Simulation summary

Q: What does GGA-PBEsol give for the (1 0 0) surface of Zr6PtPd (No. 139) (7.0 Å thick film)?
A: The work function is 3.91 eV.

Q: What does r²SCAN give for the (0 1 0) surface of La3Ru2Cu4 (No. 12) (6.3 Å thick film)?
A: The work function is 3.40 eV.

Q: What does GGA-PBEsol give for the (1 0 0) surface of CaCo2P2 (No. 139) (5.7 Å thick film)?
A: The work function is 4.06 eV.

Q: What does GGA-PBEsol give for the (010) surface of TiPt2 (Immm) (9.4 Å film)?
A: The work function is 4.60 eV.

Task: estimate the r²SCAN result for a (110) film of Mg4In3Ga2 (about 8 Å thick (on the ordered crystal's own axes), with Hg for the outermost In).
Answer: work function 3.78 eV

Task: estimate the GGA-PBEsol result for the (1 0 0) surface of V8Ni (No. 139) (4.3 Å thick film) (remark: doubtful: the cells may be in different spin or electronic states, so their differences needn't come from the stated change).
Answer: work function 3.82 eV

Q: What does MS-PBEl give for the (0001) surface of Sc4Co2Cu (No. 166) (21.1 Å thick film)?
A: The work function is 2.68 eV.

Q: What does HSE give for a (10-11) surface slab of magnesium diboride (approx. thickness 11 Å, Sc instead of the outermost Mg)?
A: The work function is 3.74 eV.

Task: estimate the rev-vdW-DF2 result for the (1 0 0) surface of TaWN (No. 129) (4.6 Å thick film).
Answer: work function 4.35 eV

Task: estimate the GGA-PBEsol result for the (1 0 1) surface of TiZn (No. 123) (4.5 Å thick film).
Answer: work function 4.35 eV

Task: estimate the GGA-PBEsol result for the (10-10) surface of MnAl6Si2 (No. 189) (11.8 Å thick film).
Answer: work function 3.79 eV

Task: estimate the GGA-PBEsol result for the (1 0 0) surface of Ba2CuN2 (No. 139) (8.0 Å thick film).
Answer: work function 1.85 eV

Q: What does HSE give for the (10-10) surface of Ca2Ag (P-62m) (21.2 Å film)?
A: The work function is 2.69 eV.

Task: estimate the r²SCAN result for the (101) surface of Pt4GaSn (P4/mmm) (6.8 Å film).
Answer: work function 4.69 eV

Task: estimate the r²SCAN+SOC result for the (0 1 0) surface of HfZr4CN4 (No. 44) (4.6 Å thick film).
Answer: work function 2.68 eV

Q: What does DFT-LDA give for the (1 0 0) surface of SrAuZnSi2 (No. 119) (8.5 Å thick film)?
A: The work function is 3.86 eV.

Q: What does vdW-DF3-opt1 give for the (0 0 1) surface of MnP-type RhSb (9.5 Å thick film)?
A: The work function is 4.81 eV.

Q: What does r²SCAN+rVV10 give for the (10-10) surface of Mg3ZnAl3Ge2 (P-62m) (17.5 Å film)?
A: The work function is 3.82 eV.

Task: estimate the GGA-PBEsol result for the (0 1 0) surface of Mg8Ag2In (No. 44) (7.1 Å thick film).
Answer: work function 3.65 eV

Q: What does GGA-PBEsol give for a Nb substitutional on Ti in a sheet of TiSn2S6 (1 out of 4)?
A: The work function is 6.16 eV.

Task: estimate the MS-B86bl result for the (110) surface of Mg2AuSn (P4/mmm) (13.8 Å film).
Answer: work function 3.84 eV

Task: estimate the r²SCAN result for the (100) surface of Ta9Nb2 (C2/m) (7.7 Å film).
Answer: work function 3.89 eV

Task: estimate the GGA-PBEsol result for a (001) surface slab of ZnInGa (ca. 12 Å thick, in the ordered crystal's own setting).
Answer: work function 4.11 eV

Experiment gives Ca (Fm-3m) a work function of 2.87 eV (photoelectric).
Task: estimate the GGA-PBEsol result for the (0001) surface of hcp calcium metal (16.0 Å thick film).
Answer: work function 3.08 eV

Q: What does BEEF-vdW give for the (1 1 0) surface of MoNi2Zn (No. 123) (11.1 Å thick film)?
A: The work function is 4.59 eV.

Task: estimate the HSE result for the (0 1 0) surface of V11Cr (No. 65) (12.5 Å thick film).
Answer: work function 4.99 eV

Task: estimate the HSE06+D3(BJ) result for a sheet of SnTiNb2S8 (Cm) (1 layer).
Answer: work function 5.95 eV

Q: What does SG4 give for the (010) surface of Ti4CuSi4 (C2/m) (3.6 Å film)?
A: The work function is 3.98 eV.

Q: What does GGA-PBEsol give for the (0 0 1) surface of ordered LaP0.2Sb0.8 (No. 139) (15.9 Å thick film)?
A: The work function is 3.85 eV.

Q: What does r²SCAN give for the (1 1 0) surface of Y5Bi4Se (No. 87) (13.7 Å thick film)?
A: The work function is 3.68 eV.

Task: estimate the BEEF-vdW result for a sheet of HfZrTaS6.
Answer: work function 5.49 eV

Q: What does r²SCAN give for the (1 0 1) surface of ZrCr2Al4 (No. 139) (3.9 Å thick film)?
A: The work function is 4.43 eV.